DFT results

Compound & Symmetry & Functional & Vibrational free energy (50 K) [meV/atom] & Vibrational free energy (100 K) [meV/atom] & Vibrational free energy (200 K) [meV/atom] & Vibrational free energy (298 K) [meV/atom] & Vibrational free energy (600 K) [meV/atom] & Vibrational free energy (1000 K) [meV/atom] \\
\hline
Sc6NiTe2 & P-62m, #189 & r²SCAN & 28 & 24 & 4 & -27 & -166 & -410 \\
TbCrTeO6 & P-31c & r2SCAN+U & 73 & 72 & 64 & 49 & -30 & -189 \\
AgPb4O4Cl & P4/n, #85 & r2SCAN+rVV10 & 36 & 30 & 7 & -26 & -168 & -414 \\
Y3In3TiS8 & R-3m, #166 & r2SCAN+rVV10 & 30 & 25 & 4 & -28 & -168 & -414 \\
Y6PtO12 & R-3 & r²SCAN & 60 & 58 & 49 & 32 & -59 & -235 \\
karrooite (magnesium dititanate) & - & r²SCAN & 74 & 74 & 67 & 54 & -20 & -173 \\
Ge2ON2 & Cmc21, #36 & r²SCAN & 86 & 85 & 78 & 64 & -9 & -158 \\
KNaSi2O5 & P21/c, #14 & r²SCAN & 83 & 81 & 71 & 55 & -28 & -190 \\
BaGa2Se4 & Cccm, #66 & r2SCAN+rVV10 & 26 & 20 & -4 & -39 & -190 & -450 \\
PbZrO3 & P21/c & r²SCAN & 53 & 50 & 36 & 13 & -94 & -293 \\
titanium(III) borate & C2/c, #15 & r2SCAN+U & 101 & 100 & 95 & 85 & 24 & -108 \\
VF2 & P42/mnm & r2SCAN+U & 54 & 52 & 42 & 23 & -74 & -259 \\
CsK2PdF5 & P4/mbm, #127 & r²SCAN & 35 & 31 & 11 & -20 & -155 & -393 \\
Mg5Se4S & Immm & r²SCAN & 33 & 30 & 13 & -15 & -142 & -370 \\
LiErSe2 & R-3m, #166 & r²SCAN & 25 & 21 & -1 & -35 & -181 & -434 \\
mercury(I) nitrite & P21/c, #14 & r2SCAN+rVV10 & 73 & 67 & 47 & 18 & -105 & -321 \\
SrAuF6 & P-1, #2 & r²SCAN & 47 & 43 & 28 & 4 & -110 & -319 \\
AgScW2O8 & C2/c, #15 & r²SCAN & 68 & 66 & 56 & 38 & -52 & -226 \\
BaReH9 & P63/mmc & r²SCAN & 180 & 178 & 171 & 160 & 106 & -4 \\
Tl2Pt(CN)4 & P21/c & r²SCAN & 85 & 80 & 60 & 32 & -89 & -302 \\
antimony sulfide bromide & Pnma, #62 & r2SCAN+rVV10 & 26 & 19 & -6 & -43 & -198 & -463 \\
Sr2C3 & Fdd2, #43 & r²SCAN & 76 & 73 & 60 & 38 & -62 & -249 \\
Na2Ba2UO2S4 & P-1, #2 & r²SCAN & 36 & 32 & 13 & -17 & -149 & -383 \\
α-potassium tetrahydroaluminate & - & r²SCAN & 130 & 128 & 117 & 100 & 23 & -125 \\
CaPdTeO6 & P-31c, #163 & r²SCAN & 73 & 72 & 65 & 50 & -28 & -186 \\
AsS2 & P-1, #2 & r2SCAN+rVV10 & 37 & 33 & 15 & -13 & -142 & -371 \\
Ga2Se5 & I4/m & r2SCAN+rVV10 & 27 & 22 & 0.0 & -33 & -178 & -430 \\
Ca2BiScO6 & P21/c, #14 & r²SCAN & 59 & 58 & 48 & 31 & -60 & -237 \\
MgPtTeO6 & P-31c, #163 & r²SCAN & 77 & 76 & 69 & 56 & -18 & -171 \\
Ba2Se3 & C2/m, #12 & r2SCAN+rVV10 & 17 & 9 & -22 & -65 & -241 & -535 \\
KCr(C2O4)2·2H2O & C2/m, #12 & r2SCAN+U & 148 & 146 & 138 & 124 & 57 & -77 \\
NbCoP & Pnma, #62 & r²SCAN & 47 & 46 & 35 & 15 & -87 & -279 \\